| formula | space group | case | theory | remark | surface energy per unit area [J/m^2] |
|---|---|---|---|---|---|
| Cd4S3Te | Cm | (010) surface, 8.5 Å film | r²SCAN+rVV10 | - | 0.4 |
| AgSrBa2 | Pnma | (010) surface, film thickness 16.6 Å | MACE-MPA-0 (machine-learned potential) | - | 0.2 |
| Ga2BAs2Sb | Imm2 | (100) surface, film thickness 3.9 Å | PET-MAD-S 1.6 (machine-learned potential) | - | 0.6 |
| Sc2SbSe | Pmmn | (001) surface, film thickness 20.7 Å | DFT (r2SCAN) | - | 1.0 |
| Rb2Se5 | C2/m | (010) surface, film thickness 8.5 Å | hybrid DFT (HSE06) | - | 0.2 |
| NaICl2 | P63/mmc | (10-10) surface, film thickness 11.4 Å | PET-OMAD-S (machine-learned potential) | - | 0.1 |
| Sn2Au2CuAg | Cmme | (010) surface, film thickness 19.9 Å | hybrid DFT (HSE06) | doubtful: it includes the strain energy of another functional's geometry | 0.7 |
| Cu5CoY6 | Immm | (001) surface, film thickness 21.6 Å | DFT (PBEsol) | - | 1.2 |
| Mn4NiAuN2 | P-6m2 | (11-20) surface, 7.0 Å film | hybrid DFT (HSE06) | doubtful: it includes the strain energy of another functional's geometry | 1.3 |
| Al3ZnPt4 | I4/mmm | (100) surface, film thickness 4.0 Å | r²SCAN+SOC | doubtful: it includes the strain energy of another functional's geometry | 1.7 |
| AgPt | Pmmn | (010) surface, film thickness 7.1 Å | DFT (r2SCAN) | doubtful | 1.3 |
| CuRh5 | C2/m | (100) surface, film thickness 11.9 Å | DFT (PBEsol) | - | 2.8 |
| BaMnWO6 | P312 | (11-20) surface, 7.6 Å film | DFT (PBEsol) | - | 0.9 |
| IrRu5Nb4 | P-1 | (100) surface, film thickness 8.9 Å | DFT-LDA | doubtful: it includes the strain energy of another functional's geometry | 2.8 |
| Pd2Ag2Al | I4/mmm | (110) surface, 4.1 Å film | DFT (r2SCAN) | - | 1.3 |
| W2ZrHfC4 | C2/m | (010) surface, film thickness 4.7 Å | HSE12s | doubtful: it includes the strain energy of another functional's geometry | 3.3 |
| GaNi2V | P4/mmm | (110) surface, film thickness 3.7 Å | DFT (PBEsol) | - | 2.0 |
| L12 TaIr3 | Pm-3m | (311) surface, 4.7 Å film | MS-PBEl | doubtful: it includes the strain energy of another functional's geometry | 3.4 |
| MnTiSb | P4/nmm | (100) surface, film thickness 10.2 Å | DFT (PBEsol) | doubtful | 1.7 |
| Al5Ru6Nb | Immm | (001) surface, film thickness 19.1 Å | hybrid DFT (HSE06) | doubtful: it includes the strain energy of another functional's geometry | 2.5 |
| Sn3CuAuCo | P-3m1 | (10-10) surface, film thickness 7.0 Å | DFT (PBEsol) | - | 1.1 |
| CaSrSi | F-43m | (110) surface, film thickness 5.2 Å | DFT (PBEsol) | - | 0.6 |
| Ga3Pd | Cmcm | (100) surface, film thickness 5.1 Å | optB88-vdW | doubtful: it includes the strain energy of another functional's geometry | 0.9 |
| V4Cr3 | Cm | (010) surface, 4.3 Å film | DFT (PBEsol) | - | 3.4 |